DFT results

crystal	symmetry	functional	result
AuPdTiHf	P4mm	r2SCAN meta-GGA	interband ε_2 at 0.5 eV 32; interband ε_2 at 0.75 eV 59; interband ε_2 at 1 eV 37; interband ε_2 at 1.25 eV 27; interband ε_2 at 1.5 eV 27; interband ε_2 at 2 eV 18
Au3Ag2Sr	Cmcm	r2SCAN meta-GGA	interband ε_2 at 0.5 eV 48; interband ε_2 at 0.75 eV 29; interband ε_2 at 1 eV 37; interband ε_2 at 1.25 eV 32; interband ε_2 at 1.5 eV 28; interband ε_2 at 2 eV 15
NiZrBC	P4/nmm	r2SCAN meta-GGA	interband ε_2 at 0.5 eV 27; interband ε_2 at 0.75 eV 16; interband ε_2 at 1 eV 22; interband ε_2 at 1.25 eV 30; interband ε_2 at 1.5 eV 24; interband ε_2 at 2 eV 15
ZnY3N	Pm-3m	r2SCAN meta-GGA	interband ε_2 at 3 eV 12; interband ε_2 at 5 eV 6.7